Compound; Symmetry; System; Method; Remark; Result
CuPt-ordered Ga2PAs(11-20); -; 5.9-Å-thick slab; DFT (LDA); -; electron affinity 5.19 eV
trigonal BaZrAs2O8; No. 147; titanium-on-arsenic substitution, 1 of 6 replaced; r2SCAN+D3(BJ); -; substitution energy -2.61 eV
hexagonal Ti5Sn3; No. 193; bismuth-on-tin substitution, 1 of 12 replaced; GAM; -; density of states within about 0.4 eV of the Fermi level 0.968 states/eV per atom
tetragonal CaAuZn3(100); No. 107; 6.1-Å-thick slab; DFT-PBEsol; -; work function 3.55 eV
trigonal SrCu2GeS4; No. 154; neutral hydrogen at an interstitial site, 24-atom host supercell, chemical potentials taken from the elemental phases; DFT-HSE06; doubtful: it includes the strain energy of another functional's geometry; formation energy 1.49 eV
tetragonal Ir3Si; No. 140; rhodium-on-iridium substitution (13-fold site), dopant: Rh, 4.17%; DFT-PBEsol; -; density of states within about 0.4 eV of the Fermi level 0.595 states/eV per atom
orthorhombic YInIr2O7; No. 74; -; DFT-PBEsol; -; "longitudinal speed of sound in a polycrystal 6.072 km/s; transverse speed of sound in a polycrystal 3.214 km/s; elastic Debye temperature 473.3 K"
Zr2GaSb3; P-4m2; -; DFT (LDA); -; density of states within about 0.4 eV of the Fermi level 0.388 states/eV per atom